Q: What does r2SCAN+rVV10 give for Cs4CuAgAs2 (C2/m)?
A: The average Cs vibrational frequency ωav is 57 cm-1, the average Cu vibrational frequency ωav is 120 cm-1, the average Ag vibrational frequency ωav is 87 cm-1 and the average As vibrational frequency ωav is 127 cm-1.

Q: What does r2SCAN meta-GGA give for anatase TiO2 (I4_1/amd)?
A: The average Ti vibrational frequency ωav is 295 cm-1 and the average O vibrational frequency ωav is 435 cm-1.

Q: What does r2SCAN meta-GGA give for H-type La2Si2O7?
A: The average La vibrational frequency ωav is 130 cm-1, the average Si vibrational frequency ωav is 590 cm-1 and the average O vibrational frequency ωav is 469 cm-1.

Task: estimate the r2SCAN+rVV10 result for Nb3Te4 (P63/m).
Answer: average Nb vibrational frequency ωav 170 cm-1 and average Te vibrational frequency ωav 129 cm-1

Q: What does r2SCAN+rVV10 give for BaTeS3 (Pnma)?
A: The average Ba vibrational frequency ωav is 70 cm-1, the average Te vibrational frequency ωav is 137 cm-1 and the average S vibrational frequency ωav is 198 cm-1.

Task: estimate the r2SCAN meta-GGA result for CaLu2O4 (Pnma).
Answer: average Ca vibrational frequency ωav 199 cm-1, average Lu vibrational frequency ωav 141 cm-1 and average O vibrational frequency ωav 396 cm-1

Q: What does r2SCAN meta-GGA give for hexagonal YGaO3 (P63cm)?
A: The average Y vibrational frequency ωav is 204 cm-1, the average Ga vibrational frequency ωav is 227 cm-1 and the average O vibrational frequency ωav is 437 cm-1.

Task: estimate the r2SCAN+U result for Fe2Sc2O7 (Fd-3m).
Answer: mean vibrational frequency 336 cm-1, ΘD from the first moment of the phonon DOS 644 K, maximum phonon gap 0 cm-1, zero-point energy 62.4 meV atom⁻¹ and constant-volume specific heat (Cv, 298 K) 0.690 J/g·K

Q: What does r2SCAN meta-GGA give for ZnGaAlO4 (Imma)?
A: The average Zn vibrational frequency ωav is 199 cm-1, the average Ga vibrational frequency ωav is 248 cm-1, the average Al vibrational frequency ωav is 418 cm-1 and the average O vibrational frequency ωav is 503 cm-1.

Task: estimate the r2SCAN+U result for 4H-BaMnO3 (P6_3/mmc).
Answer: average Ba vibrational frequency ωav 112 cm-1, average Mn vibrational frequency ωav 325 cm-1 and average O vibrational frequency ωav 413 cm-1

Q: What does r2SCAN+rVV10 give for Ba2GeSe4 (Ama2)?
A: The average Ba vibrational frequency ωav is 80 cm-1, the average Ge vibrational frequency ωav is 202 cm-1 and the average Se vibrational frequency ωav is 128 cm-1.

Q: What does r2SCAN meta-GGA give for Cu2PdO4 (P-1)?
A: The mean vibrational frequency is 343 cm-1, the ΘD from the first moment of the phonon DOS is 658 K, the maximum phonon gap is 0 cm-1, the zero-point energy is 63.8 meV atom⁻¹ and the constant-volume specific heat (Cv, 298 K) is 0.459 J/g·K.

Task: estimate the r2SCAN+rVV10 result for AgIn4SbSe8 (R3m).
Answer: mean vibrational frequency 122 cm-1, ΘD from the first moment of the phonon DOS 234 K, maximum phonon gap 0 cm-1, zero-point energy 22.7 meV atom⁻¹ and constant-volume specific heat (Cv, 298 K) 0.255 J/g·K

Task: estimate the r2SCAN+rVV10 result for Ag2CdSiTe2Se2 (C2).
Answer: average Ag vibrational frequency ωav 77 cm-1, average Cd vibrational frequency ωav 89 cm-1, average Si vibrational frequency ωav 331 cm-1, average Te vibrational frequency ωav 110 cm-1 and average Se vibrational frequency ωav 148 cm-1

Q: What does r2SCAN+rVV10 give for AuS (C2/m)?
A: The average Au vibrational frequency ωav is 95 cm-1 and the average S vibrational frequency ωav is 295 cm-1.

Task: estimate the r2SCAN+U result for Mg2TaVO6 (R3).
Answer: average Mg vibrational frequency ωav 323 cm-1, average Ta vibrational frequency ωav 174 cm-1, average V vibrational frequency ωav 290 cm-1 and average O vibrational frequency ωav 444 cm-1